La2MgRh3Si4 in P-4m2 by r²SCAN -> width of hyperbolic range 0.00 eV, mean interband ε2 from 800 to 2500 nm 37
BiSbO₃ in R3̄ by r2SCAN+rVV10 shifted to the HSE06 gap -> onset of direct absorption at 1 per μm 3.59 eV, computed onset above band gap 0.49 eV, onset of direct absorption at 10 per μm 3.75 eV, direct absorption at 589 nm 0.00 per μm, efficiency of an ideal solar cell 0.5 μm thick by direct absorption 0.8 %